Task: estimate the BLYP+D3 result for a (100)-oriented Cd2STe surface (#31) (film thickness 13.1 Å).
Answer: conduction band minimum below the vacuum level 3.80 eV

Task: estimate the DFT-PBEsol result for a slab cut parallel to the (0001) plane of lanthanum(III) bromide (ca. 11 Å thick, outermost bromine exchanged for iodine).
Answer: conduction band minimum below the vacuum level 3.59 eV

Task: estimate the HLE16 result for a (11-20)-oriented AlInAs2 surface (#156) (film thickness 4.1 Å).
Answer: conduction band minimum below the vacuum level 4.12 eV

Task: estimate the r²SCAN+D4 result for a (110)-oriented Zn2CdRb2O4 surface (#12) (film thickness 9.8 Å).
Answer: conduction band minimum below the vacuum level 2.06 eV

Task: estimate the HSEsol result for a (100)-oriented ZnHg2STe2 surface (#119) (film thickness 4.3 Å).
Answer: conduction band minimum below the vacuum level 3.90 eV

Q: What does TM give for an atomically thin sheet of GaInSTe (#160) (2 layers thick) (remark: doubtful)?
A: The conduction band minimum below the vacuum level is 4.82 eV.

Q: What does DFT-HSE06 give for a slab cut parallel to the (001) plane of HfCdF6 (thickness ≈ 8 Å)?
A: The conduction band minimum below the vacuum level is 3.91 eV.

Q: What does HISS give for an atomically thin sheet of BiYO2I2 (remark: doubtful)?
A: The conduction band minimum below the vacuum level is 4.19 eV.

Q: What does DFT-PBEsol give for a (11-20)-oriented strontium tin oxide surface (#167) (film thickness 11.5 Å)?
A: The conduction band minimum below the vacuum level is 4.87 eV.

Q: What does r²SCAN+rVV10 give for a (100)-oriented BiAlSr2O6 surface (#87) (film thickness 5.6 Å)?
A: The conduction band minimum below the vacuum level is 4.03 eV.

Task: estimate the mTASK result for an atomically thin sheet of diindium pentatelluride (#12) (2 layers thick).
Answer: conduction band minimum below the vacuum level 3.49 eV

Task: estimate the SOGGA result for a (10-10)-oriented strontium nickelate surface (#186) (film thickness 13.9 Å).
Answer: conduction band minimum below the vacuum level 2.88 eV